{"formula": "hexagonal ordered TiSb0.5P0.5", "sg": "P63/mmc, No. 194", "xc": "r2SCAN meta-GGA", "width of the energy window where the principal components of Re ε differ in sign [eV]": 0.00, "C*": 7, "color coordinate L*": 72, "CIE a*": 4, "CIELAB b*": -6, "smallest principal plasma frequency ħω_p [eV]": 2.31}
{"formula": "LiCaCd", "sg": "Pnma", "xc": "r2SCAN meta-GGA", "width of the energy window where the principal components of Re ε differ in sign [eV]": 0.00, "C*": 2, "color coordinate L*": 92, "CIE a*": -1, "CIELAB b*": 2, "smallest principal plasma frequency ħω_p [eV]": 3.82}